First-principles data

Compound & Space group & Case & Functional & Remark & m$_{e}$* [m₀] & measured \\
\hline
LiOsBi$_{2}$O$_{6}$ & R3 & - & DFT-r2SCAN & - & 1.86 & - \\
C$_{9}$H$_{5}$N & P$\bar{1}$ & -0.75% (001) biaxial strain & rVV10 & doubtful & 1.31 & - \\
silicon dioxide & Cc & shear strain of +3% between the [010] and [001] directions & GLLB-SC & - & 0.60 & SiO2 (amorphous): electron mass = 0.5 m_e (film, tunnelling effective mass, thermally grown thin oxide, Fowler-Nordheim tunnelling) \\
C$_{22}$H$_{24}$S$_{2}$ & P$\bar{1}$ & at p = 2 GPa & HSE06+D3 & - & 4.25 & - \\
K4ZnAsP & R3m & - & DFT-r2SCAN & - & 0.28 & - \\
Sc4AsP3S8Se8 & C2 & - & DFT-HSE06 & - & 1.11 & - \\
TaOBr$_{2}$I & C2/m & - & r2SCAN+D3(BJ) & doubtful & 2.77 & - \\
caesium dichlorobromide & P6$_{3}$/mmc & - & TASK & - & 2.75 & - \\
BaSe$_{2}$Mo$_{2}$O$_{11}$ & Cmc2$_{1}$ & +2.25% (010) biaxial strain & DFT-r2SCAN & - & 2.29 & - \\
caesium niobate & P4mm & - & DFT-PBEsol & doubtful & 0.48 & - \\
ordered Ga$_{0.25}$Sc$_{0.75}$N & Imm2 & - & DFT-PBEsol & - & 0.52 & - \\
CdMg$_{3}$Zn$_{4}$Se$_{8}$ & P3m1 & - & r2SCAN+rVV10 & - & 0.16 & - \\